Mg4HfGeO8 (C2/m) | r²SCAN | computed bandgap: 3.53 eV
IrNbO6Pb2 (#225), in the Ba2NbIrO6 lattice | HSE | computed bandgap: 2.12 eV
ordered GeSe0.25Te0.75 (#6), +1.6% [100] uniaxial strain | HSE12s | computed bandgap: 0.38 eV
ordered Cd0.8Hg0.2S (#166), in the Pb4HgS5 lattice | HSE | computed bandgap: 0.48 eV
ordered Ge0.5Si0.5O2 (#109), +3% biaxial strain parallel to (001) | r²SCAN0 | computed bandgap: 6.22 eV
O6Sr2TiZr (#225) | HSE | computed bandgap: 4.02 eV
CoS6Ti3 (#146), ordered, space group R3, 45% unlike pairs | HSE (remark: doubtful) | computed bandgap: 0.00 eV [experimental value: Co0.3333TiS2 (alloy): band gap 0 eV (a metal, no gap)]
Bi2CdLa2O2Zn (#115) | HSE | computed bandgap: 0.81 eV
A15 IrV3 | HSE | computed bandgap: 0.00 eV [experimental value: band gap 0 eV (A15, a metal, no gap)]
O4Sr2Ta (#139), +1.5% [100] uniaxial strain | LDA | computed bandgap: 0.00 eV
CsCl-type RhIn (Pm-3m) | SG4 | computed bandgap: 0.00 eV
SbGaSe2Te (Cm) | LDA | computed bandgap: 0.15 eV
Al5Ir2Nb (#139) | HSE | computed bandgap: 0.00 eV
Ag2GeO3 (#44) | HSEsol | computed bandgap: 1.23 eV [experimental value: Ag2GeO3 (phase not stated): band gap 1.8 eV]
C17H22B10 (#2) | HSE06+D3(BJ) (remark: doubtful: the cell isn't fully relaxed) | computed bandgap: 2.73 eV
BaGeRhSr (#160), -2% biaxial strain parallel to (0001) | SG4 | computed bandgap: 0.00 eV
LaO9Ta3 (#62) | HSE12 | computed bandgap: 4.71 eV [experimental value: LaO9Ta3 (perovskite): band gap 3.87 eV]
Cl5GaH2 (#1) | rev-vdW-DF2 | computed bandgap: 4.02 eV
Sn2Te6Ti (#148), ordered, space group R3, 67% unlike pairs | rev-vdW-DF2 (remark: doubtful: it relaxed to a cell whose proportions differ from the given one's by over 8%) | computed bandgap: 0.00 eV
Au2BaP2 (#139) | LDA | computed bandgap: 0.00 eV
BaCuLaS2Se (#63) | SCAN0 | computed bandgap: 3.05 eV
AuLu2O6Sc (#2) | r²SCAN | computed bandgap: 2.15 eV
AlInNi2Ta2 (#115) | PBEsol+DMFT | computed bandgap: 0.00 eV
F6MnNa2 (#162), alternating spin-up and spin-down (11-20) planes | HSE | computed bandgap: 5.45 eV
ordered SnS0.5Se0.5 (#160), in the Ge2SSe lattice | rVV10 | computed bandgap: 0.00 eV
Cd5HgSSe5 (#156) | GGA-PBEsol | computed bandgap: 0.21 eV
AcInOTe2 (#129) | RS-DDH | computed bandgap: 1.02 eV
C4H4O2 (#4), +2% biaxial strain parallel to (001) | DD-RSH-CAM | computed bandgap: 7.54 eV
rock-salt SrO (Fm-3m), +1% biaxial strain in the (110) plane | DD-r²SCANH | computed bandgap: 5.85 eV [experimental value: unstrained SrO (Fm-3m): band gap 5.8 eV]
Ag2CdSiS2Se2 (C2), +1.6% uniaxial strain along [010], other dimensions held | HSE | computed bandgap: 1.68 eV
ThSi2-type YSi2 (I41/amd) | LDA | computed bandgap: 0.00 eV [experimental value: YSi2 (phase not stated): band gap 0 eV (metallic, no gap)]
MoO6Sr3 (#12) | CAM-B3LYP | computed bandgap: 6.79 eV